Computed values

crystal; symmetry; case; theory; remark; result
Mo(110) surface reaction step MoO2Br2(s) + AlH3(s) → AlH3Br(s) + MoO2Br(s), with (s) denoting an adsorbed surface species; -; -; harmonic transition-state theory on RPBE//rev-vdW-DF2; "a bond is so stretched that an adsorbate may be little more than its pieces; the path may rise further; only an estimate, as no saddle converged"; log10 of the backward rate constant in s⁻¹ (300 °C, per site at unit coverages) 4.7
Zn–Ba pair (neutral atoms, isolated); -; unrestricted formalism, lowest electronic state obtained; scalar-relativistic LDA; unlike r2SCAN's; "net number of unpaired spins (0.3 Å apart) 2; net number of unpaired spins (0.35 Å apart) 2; net number of unpaired spins (0.4 Å apart) 2; net number of unpaired spins (0.6 Å apart) 2; net number of unpaired spins (3 Å apart) 0.00; net number of unpaired spins (3.25 Å apart) 0.00"
hydroxylated m-HfO2(-111), OH_t = 2.3 nm⁻² and OH_br = 2.3 nm⁻² (t = terminal, br = bridging); -; "reaction O-H* + O-Hf(NMe2)3* → (O)2Hf(NMe2)2* + HNMe2 (later ligand exchange; following O-H* + Hf(NMe2)4 → O-Hf(NMe2)3* + HNMe2; the grafted Hf is bonded to two O of the surface), lateral cell area of 1.31 nm²"; ωB97M-V//r²SCAN+rVV10; r2SCAN+rVV10 missed its lab check on barriers; "activation barrier 1.50 eV; reverse barrier (from the adsorbed products) 0.79 eV; overall barrier (largest rise from any state to a later one, desorption included) 1.97 eV"
NH2 on the bare GaAs(110) surface; -; molecularly adsorbed at 0.74 per nm²; ωB97M-V//r²SCAN+rVV10; the same calculation in r2SCAN+rVV10 missed its lab check; adsorption energy (negative if bound) -1.84 eV
ZrCl4; P2/c; -; optB88-vdW//rev-vdW-DF2; "not checked against measurements; has imaginary modes"; "harmonic free energy of formation at 200 °C (from solid Zr and Cl2 gas at 1 bar) -1.764 eV/atom; harmonic free energy of formation at 300 °C (from solid Zr and Cl2 gas at 1 bar) -1.704 eV/atom; harmonic free energy of formation at 400 °C (from solid Zr and Cl2 gas at 1 bar) -1.645 eV/atom"
Al7BN8; Cm; In at the B position, chemically ordered alloy; r²SCAN with HSE06 band edges; "a charge may not be stable; the carriers may be the host's own; the host's gap may be too narrow"; "transition level above valence band (0/-2) 4.84 eV; transition level below conduction band (0/-2) 0.25 eV"
splitting of a free GeHBr2 molecule into neutral GeHBr and Br fragments; -; -; ωB97M-V//ωB97X-D3(BJ); not checked against measurements; bond dissociation energy at 0 K 1.90 eV
Ir; Fm-3m; pair of oxygen atoms substituting for iridium in off-center positions, 108-site supercell, 2.29 Å apart, on lattice sites 2.72 Å apart, sharing no host neighbours, one O beside 2 Ir, one O beside 3 Ir; r²SCAN; -; "change in the relaxation volume on pairing 0.0 Å³; largest displacement of a host atom 0.14 Å; Bader charge of O (the lower of its 2 distinct values) -0.77 e; Bader charge of O (the higher of its 2 distinct values) -0.73 e; shortest O-Ir distance (the lower of its 2 distinct values) 1.91 Å; shortest O-Ir distance (the higher of its 2 distinct values) 1.98 Å"
wurtzite GaN with Sc on 37.5% of the cation sites; -; stress-free, one quasi-random Ga30Sc18N48 cell, single domain; GGA-PBEsol; the same calculation in r2SCAN+rVV10 missed its lab check; "piezoelectric constant d33 16.4 pm/V; piezoelectric constant d31 -6.4 pm/V; piezoelectric constant d15 -3.5 pm/V; piezoelectric constant d33,f of a clamped film (along c) 8.80 pm/V"
noncentrosymmetric orthorhombic Pca2₁ polymorph of ZrO2; -; (111) film, +3% biaxial strain, single domain, axis 1 = long axis, axis 3 ∥ P (fluorite reference); DFT-LDA; not checked against measurements; piezoelectric constant d33,f of a clamped film (along its normal) 1.29 pm/V
amorphous SiO2 film surface with an areal OH density of 4.1/nm²; -; "reaction O-H* + HfCl4 → O-HfCl3* + HCl at a full inhibitor layer of butyltrihydroxysilane (bound by Si(nBu)(OH)3 + H* → SiC4H11O2* + H2O; 2.8 per nm²), less one molecule per cell,, slab cell with a surface area of 1.45 nm²"; HSE06-D3(BJ)//r²SCAN+rVV10; "not checked against measurements; one patch of a glass that a learned potential made; the slab has a lower form"; "reaction energy (from the separated reactants to the adsorbed products) -1.59 eV; reaction energy (from the separated reactants to the separated products) -1.18 eV"
clean (110) surface of tungsten; -; "(cyclopentadienyl)tris(dimethylamido)hafnium adsorbed on a full inhibitor layer of methanesulfonic acid (bound by MeSO3H → CH3SO3* + ½ H2; 6.1 per nm²), slab cell with a surface area of 1.48 nm²"; rev-vdW-DF2//r²SCAN+rVV10; not checked against measurements; molecular adsorption energy (negative if bound) -0.73 eV
InGaZnO4 (amorphous, quench rate = 3 K/ps); -; "In atom (bonded to 4 O and 1 H; to 5 O without the defect; 1.91 Å from the defect) at an O vacancy holding two H (charge 0; as two H on metals; the missing O was bonded to 2 In, 1 Ga and 1 Zn; nearest metals Ga at 1.7 Å, Zn at 2.0 Å, In at 2.2 Å, In at 2.6 Å and Zn at 3.3 Å)"; HSE06 on r²SCAN geometries; "such values missed their lab check, which had only other elements; a learned potential made the glass"; quadrupole coupling C_Q of ¹¹⁵In 387 MHz
gas-phase reaction cyclo[C(CH3)(SiCl3)CHCHCHCH] → cyclo[C(CH2)CHCHCHCH] + SiHCl3; -; -; rev-vdW-DF2//PBE0-D3(BJ); the same calculation in ωB97M-V missed its lab check on main-group barriers; activation enthalpy at 298 K (one step) 298.4 kJ/mol
star-C4 adsorbed on Al-terminated θ-CuAl2(001); -; star-C4: three bare carbon atoms around a fourth; rev-vdW-DF2; the surface itself rearranges; "net Bader charge on the adsorbate -5.21 e; work function change on adsorption (one adsorbate per 1.46 nm²) 0.18 eV; highest harmonic wavenumber of the adsorbate 1148 cm-1"
aqueous cleavage of the Hf-O bond of Hf(OH)3-OTi(OH)3 (a cluster model of doped or mixed HfO2) by water; -; hydrolysis in pure H₂O, 3 explicit waters in addition to the reactants; r²SCAN-D4/SMD//B3LYP-D4; "this method missed its lab check; includes the metal's uptake of water; the metal may hold too few waters; forms with a further bridge, which can be much lower, were left out"; "Gibbs energy of the reactant complex relative to the separated reactants (25 °C) -59.3 kJ/mol; Gibbs energy of the transition state relative to the separated reactants (Hf-O breaks, 25 °C) 8.0 kJ/mol; Gibbs energy of the product complex relative to the separated reactants (25 °C) -22.3 kJ/mol"
the reaction Ni(acac)* + O* → Ni* + CH3C(O)2CHC(CH3)O* on Ni(111); -; acac: acetylacetonate; r²SCAN+rVV10//rev-vdW-DF2; "the same calculation in rev-vdW-DF2 missed its lab check; only an estimate, as no saddle converged"; activation barrier from the separately adsorbed reactants 1.74 eV
SiHOC(CH3)(CHC(CH3)(O)) adsorbate on the Si-terminated PtSi(011) slab (bulk lattice constants b < a < c); -; -; optB88-vdW//rev-vdW-DF2; the same calculation in rev-vdW-DF2 missed its lab check; formation energy (against CH4(g), H2O(g), SiH4(g) and H2(g)) 2.35 eV
amorphous In-Ga-Zn oxide (In:Ga:Zn = 2:1:2); -; "O atom (neighbours Ga at 1.87 Å (which has 4 O), Zn at 1.99 Å (4 O), In at 2.16 Å (6 O); 2.61 Å from the defect) at interstitial H (charge 0; as H on metal; nearest metals Zn at 1.7 Å, Zn at 2.8 Å, Ga at 2.9 Å, In at 3.2 Å and In at 3.3 Å)"; r²SCAN; "a learned potential made the glass; the structure isn't a minimum in HSE06; this form is never the stable one in HSE06"; "isotropic ¹⁷O hyperfine coupling -29.8 MHz; principal ¹⁷O hyperfine value (smallest in size) -15.6 MHz; principal ¹⁷O hyperfine value (middle in size) -15.7 MHz; principal ¹⁷O hyperfine value (largest in size) -58.2 MHz"
the reactant complex of the gas-phase oxidative addition IrCl(CO)2 + NH3 → IrH(NH2)Cl(CO)2; -; singlet; ωB97X-D3(BJ); -; "N-H distance (bond that the reaction breaks) 1.02 Å; N-H Mayer bond order (bond that the reaction breaks) 0.95; Ir-N distance (bond that the reaction forms) 2.14 Å; Ir-N Mayer bond order (bond that the reaction forms) 0.48; Ir-H distance (bond that the reaction forms) 2.59 Å; Ir-H Mayer bond order (bond that the reaction forms) 0.00"
a free-standing (110) film of 8 cation layers cut from monoclinic (P21/c) Hf0.5Zr0.5O2; -; Hf and Zr in alternate planes, with 2 H2O taken up on each face per 38 Å² cell; LDA on r²SCAN+rVV10 geometries; "not checked against measurements; sensitive to the arrangement of H"; magnitude of the difference between its faces' vacuum levels 0.00 eV
decomposition of chemisorbed or physisorbed SiH2Cl2 to surface-bound SiH2Cl and Cl on Si/Ti-terminated Ti5Si3(0001); -; -; rev-vdW-DF2; "this method missed its lab check; the program warned about an electronic state; the barrier may be too low, as DFT didn't follow the whole path; it probably has a faster way to split"; "activation barrier from the adsorbed reactant 0.06 eV; energy of the transition state relative to the gas-phase reactant -2.64 eV"
gaseous YOCl; -; name: chlorooxoyttrium; binary-encounter-Bethe (BEB) theory on Hartree-Fock orbitals with an ωB97M-V threshold; "not checked against measurements; Hartree-Fock's electronic state may differ from DFT's"; "total electron-impact ionization cross section at 10 eV 0.0781 Å²; total electron-impact ionization cross section at 12 eV 0.600 Å²; total electron-impact ionization cross section at 15 eV 2.30 Å²; total electron-impact ionization cross section at 20 eV 4.61 Å²; total electron-impact ionization cross section at 30 eV 7.25 Å²; total electron-impact ionization cross section at 50 eV 9.36 Å²"
short-circuited thin-film capacitor of (001)-oriented P4mm BaTiO3 contacted by the RuO2 planes of two SrRuO3(001) electrodes; -; 17 cation planes thick, ending in BaO, cubic perovskite SrRuO3 strained to fit the film, abrupt single-domain model, with Pb in place of all the outermost cations at its top interface, polarized away from the top interface, planes counted from the interface that the polarization points away from; r²SCAN+rVV10; not checked against measurements; "density of states at the Fermi level in cation plane 13 2.1e-05 per eV per cation; density of states at the Fermi level in cation plane 14 0.0034 per eV per cation; density of states at the Fermi level in cation plane 15 0.00085 per eV per cation; density of states at the Fermi level in cation plane 16 0.052 per eV per cation; density of states at the Fermi level in cation plane 17 0.025 per eV per cation"
reaction ZrBr4* → ZrBr3* + Br* on Si-terminated ZrSi2(021) (axes c < a < b); -; -; r²SCAN+rVV10//rev-vdW-DF2; the same calculation in rev-vdW-DF2 missed its lab check; "activation barrier from the adsorbed reactant 0.23 eV; energy of the transition state relative to the gas-phase reactant -1.50 eV"
amorphous In-Ga-Zn oxide (In:Ga:Zn = 4:1:1); -; "O atom (bonded to 3 In and 1 Zn; 2.46 Å from the defect) at interstitial H (charge +1; as a hydroxyl; nearest metals Ga at 2.4 Å, In at 2.6 Å, In at 2.6 Å, In at 2.9 Å and Ga at 3.2 Å)"; LAK on r²SCAN geometries; "such values missed their lab check; a learned potential made the glass"; quadrupole coupling C_Q of ¹⁷O 1.78 MHz
the reaction CoCp(CO)2(g) + 2 Al(CH3)2Cl(g) + 3 H2(g) → CoAl(s) + Al(CH3)Cl2(g) + CH3CHCH2(g) + C2H4(g) + 2 CO(g) + 2 CH3(g) + CH4(g); -; -; RPBE//rev-vdW-DF2; this method missed its lab check, putting depositions too far uphill; "electronic reaction energy 2.15 eV; reaction free energy with each gas at 1 bar (200 °C) 0.84 eV; reaction free energy with each gas at 1 bar (300 °C) 0.53 eV; reaction free energy with each gas at 1 bar (400 °C) 0.23 eV"
the gas-phase dissociative ionization e⁻ + Mo(CO)(NO) → Mo(CO)⁺ + NO + 2 e⁻; -; -; ωB97M-V//ωB97X-D3(BJ); "not checked against measurements; unsure, as CCSD(T) disagrees; a ground state's spin is unsure"; thermochemical threshold energy at 0 K 8.68 eV
a regular C-C bond near the interface of SiO2 on the polar faces of 4H-SiC (model 4); -; 1.1 Å into the 4H-SiC from interface 1, the Si face, (0001), of 4H-SiC against SiO2, at a site bonded to 1 C + 3 Si; r²SCAN; "one site in one model; one charge is only metastable; the same calculation in HSE06 missed its lab check"; transition level above valence band of 4H-SiC (0/-1) 3.75 eV
freestanding anatase-phase (I41/amd) TiO2 nanosheet with (001) faces and 6 cation layers; -; 6 adsorbed HF per face in a 2×2 cell (57 Å²); r²SCAN on r²SCAN+rVV10 geometries; "not checked against measurements; some molecules are loosely bound and turn easily; sensitive to the arrangement of H"; magnitude of the difference between its faces' vacuum levels 0.00 eV
the reaction Pt(CH3)3Cp(g) + 2 H2(g) → Pt(s) + CpH(g) + 3 CH4(g); -; -; ωB97M(2) with measured sublimation enthalpies; the same calculation in ωB97M-V missed its lab check; reaction enthalpy at 298 K -3.21 eV
amorphous SiOCN with 11% H (modelled as Si40O40N18C10H14); -; one CO molecule, at one cell's lowest site, centred 2.73 Å from the nearest atom of the undisturbed glass, closest contact O to H 2.47 Å, at rest; r²SCAN+rVV10; "the glass is a bond-switching model; for the intact gas, which may also react with the glass"; "Bader charge of the molecule -0.01 e; bond length in the molecule 1.138 Å; largest displacement of an atom of the glass 0.09 Å; strain energy of the glass 0.00 eV"